First-principles data

When gaseous Al(Me-amd)(C2H5)2 (10 Pa in 100 Pa of N2, Me-amd: N,N'-dimethylacetamidinate) is calculated with unimolecular rate theory on r2SCAN-D4//PBE0-D3(BJ) (remark: the same calculation in ωB97M-V missed its lab check on main-group rates), the common logarithm of the total one-step unimolecular decomposition rate constant, in s⁻¹, at 400 °C is -1.4.
When Y on Hf's site next to interstitial H in HfO2 in Pca21 (charge -1, spin 1/2, about C1 symmetry, nucleus: Hf with 7 O at 2.01 to 2.27 Å and 1 H at 2.18 Å, 2.18 Å from the atom with the most spin) is calculated with HSE06 (remark: this charge is never the stable one; the electron may be partly the host's own; the isotropic part lacks core polarization), the A_iso(¹⁷⁷Hf) is 21.9 MHz and the ¹⁷⁷Hf anisotropic hyperfine parameter b (A∥ = a + 2b) is 7.98 MHz.
When the reaction Rh(EtCp)(cod)* → Rh(cod)* + (EtCp)* on Rh(111) precovered with 1.3 (EtCp) per nm² (1.57 nm² cell, cod: 1,5-cyclooctadiene) is calculated with rev-vdW-DF2 (remark: this method missed its lab check on clean surfaces' barriers; the path may rise further; any barrier to entering the layer is left out; only an estimate, as no saddle converged), the energy of the activated complex relative to the reactant in the gas phase is -0.36 eV.
We ran r²SCAN on an O atom (bonded to 3 Ga; 3.61 Å from the defect) at interstitial H (charge -1; as H on metal; nearest metals Zn at 1.6 Å, Zn at 2.0 Å, Zn at 3.2 Å, Ga at 3.2 Å and Zn at 3.5 Å) in a-GaZnO (Ga:Zn = 1:1) (remark: such values missed their lab check; a learned potential made the glass; usually not the lowest form at this charge) and found that its C_Q(¹⁷O) is 5.65 MHz and its η (EFG) is 0.46.
We ran r2SCAN+rVV10 on the band of the antisymmetric deformation of CH3 bonded to N (12 modes per cell) at the reacting site after the step Ge-O-H* + Hf(NMe2)4 → Ge-O-Hf(NMe2)3* + HNMe2 (earlier: GeCl4 binds at O-H and loses Cl as HCl, then H2O replaces the grafted group's Cl with OH, releasing HCl (three times)) on hydroxylated α-cristobalite SiO2(101) (single silanols, 4.9 OH/nm²) (A_cell = 1.6 nm²) (remark: such values missed their lab check in r2SCAN+rVV10; the product may have lower forms) and found that its lower end of the band's harmonic frequency range is 1446 cm⁻¹, its maximum harmonic wavenumber among the band's modes is 1510 cm⁻¹, its ν̃_harm (E ⊥ surface) is 1472 cm⁻¹ and its harmonic frequency for in-plane polarization is 1479 cm⁻¹.
We ran RPBE on an O-vacancy defect near the HfO2(100) (orthorhombic)/SiO2 (amorphous) interface (1.9 Å into the amorphous SiO2 from interface 1, total charge 0, reaction: Si-Si + H2O → Si-OH + H-Si) (remark: one path at one site in one model; the bonds that change differ from those named; not checked against measurements) and found that its initial-state energy relative to the isolated neutral site and gas-phase H2O is 0.03 eV, its energy at the top of the minimum-energy path relative to the unreacted neutral site and isolated H2O is 2.31 eV and its final-state energy on the reaction path, measured from the unreacted neutral site and isolated H2O is 0.95 eV.
We ran r2SCAN+rVV10 on (Sr, Hf)-codoped w-GaN with Sr on 8.33% and Hf on 8.33% of cation sites (relaxed lattice parameters and positions (zero stress), one Ga40Sr4Hf4N48 SQS, no configurational averaging) and found that its mass density ρ is 6.407 g/cm³, its effective polar phonon frequency normal to the c axis is 508 cm⁻¹ and its effective frequency of polar phonons polarised along c is 468 cm⁻¹.
When an iron interstitial defect (Fe_i) in ordered In0.75Al0.25As in P-43m (atomically ordered alloy) is calculated with HSE06 (remark: a lower state may be missing; a further charge may be stable; this method missed its lab check), the upper limit of the stable charge-state range is 2 e and the lowest stable net charge is 0.00 e.
When rutile-type TiO2 with 3 Ta and 1 Li substituted on the Ti sublattice per 16-formula-unit cell (lowest-energy configuration in the search, zero-stress geometry, symmetry Cm) is calculated with GGA-PBEsol (remark: not checked against measurements; the rutile cell can't hold a distortion that may lower it), the theoretical electronic band gap is 1.94 eV.
We ran BEEF-vdW on rev-vdW-DF2 geometries on an ordered monolayer of the phosphonic acid C6H7O3P (R-PO(OH)2 → RPO3H* + H*, R = phenyl, H* on a surface anion) on bare tetragonal SrTiO3(001), SrO-ended (2-molecule cell, 2.2 molecules/nm²) (remark: this kind of calculation missed its lab check; such changes were mostly too negative; protons moved, so the layer isn't quite the equation's product; includes a rearrangement of the surface) and found that its surface-dipole contribution to the work function change on coating (vacuum-level step, no band bending) is 2.09 eV.
When an O atom (neighbours Ga at 1.93 Å (which has 4 O), In at 2.23 Å (5 O), In at 2.24 Å (6 O), In at 2.31 Å (5 O)) in amorphous indium gallium zinc oxide with an atomic ratio of In:Ga:Zn = 3:1:2 (pristine structure from quench run 5, 1 eV line broadening, absolute energy scale set by the measured peak of ZnO) is calculated with LAK with a full core hole on r2SCAN geometries (remark: not checked against measurements; a learned potential made the glass), the oxygen K-edge photoabsorption cross section at peak 1 of 2 is 1.09 Mb and the σ_peak (O K-edge, 2nd of 2 peaks) is 0.75 Mb.
When the reaction InCl3(g) → InCl2* + Cl* (dissociative adsorption) at the two atoms of one dimer (bare Ge and bare Ge) on Ge(001)-(2×1):H surface, apart from the reacting sites (lateral cell area of 2.56 nm²) is calculated with HSE06-D3(BJ)//r2SCAN+rVV10 (remark: not checked against measurements), the reaction energy ΔE, separated reactants → product is -2.55 eV.
When the reactant complex of the gas-phase oxidative addition Ru(PhEt) + HBr → RuH(PhEt)Br (triplet; PhEt: ethylbenzene) is calculated with ωB97X-D3(BJ), the Br-H bond length (bond that breaks during the reaction) is 1.43 Å, the Br–H Mayer BO (bond cleaved in the reaction) is 0.94, the ruthenium–bromine distance for the bond that the reaction forms is 2.54 Å, the Mayer bond order of the Ru–Br bond formed in the reaction is 0.44, the ruthenium–hydrogen distance for the bond that the reaction forms is 3.30 Å and the Mayer bond order of the Ru–H bond formed in the reaction is 0.00.
We ran DD-PBE0 on r2SCAN geometries on Ta dissolved interstitially in amorphous silicon nitride SiN:H with 20% H (average of the lowest-energy sites of the cells) (remark: not checked against measurements; the glass is a bond-switching model) and found that its (+2/+1) charge transition level above the VBM is 1.80 eV and its (+1/0) charge transition level above the VBM is 3.30 eV.
We ran PBEsol on HSE06 geometries on the aluminum-aluminum pair (AlZr–AlZr) in ordered Hf0.5Zr0.5O2 in Pc (polar orthorhombic phase, Hf and Zr in alternate (001) planes, charge -1, spin 1/2, about C1 symmetry, nucleus: Al with 5 O at 1.86 to 2.20 Å, part of the defect, 2.74 Å from the atom with the most spin) (remark: this charge is never the stable one) and found that its quadrupole coupling constant CQ(²⁷Al) is 6.59 MHz and its atomic spin population (Voronoi partitioning) is -0.001 electrons.
When an O vacancy with added N (charge +5; 0.5 Å into the amorphous InGaZnO4 from the interface; nearest its centre are N at 0.0 Å, O at 1.2 Å and O at 1.4 Å) in a stack of amorphous SiO2/amorphous InGaZnO4 heterostructure is calculated with PBEsol on HSE06 geometries (remark: atoms' shifts narrowly missed their lab check; one small model of the interface; includes a wider rearrangement of the stack; an unsure alignment; atoms move off their sites; the passivant doesn't stay bonded at the defect), the initial-state O 1s XPS shift produced by the defect at a single atomic site 1.2 Å from its center is 3.38 eV, the initial-state O 1s XPS shift produced by the defect at a single atomic site 1.4 Å from its center is 2.46 eV, the initial-state O 1s XPS shift produced by the defect at a single atomic site 2.6 Å from its center is 1.45 eV, the initial-state Si 2p XPS shift produced by the defect at a single atomic site 2.6 Å from its center is 0.89 eV, the initial-state In 3d XPS shift produced by the defect at a single atomic site 2.9 Å from its center is 1.78 eV and the defect-induced initial-state O 1s binding-energy shift for one atom 3.0 Å from the defect center (lower-valued of 2 site types at that distance) is 0.29 eV.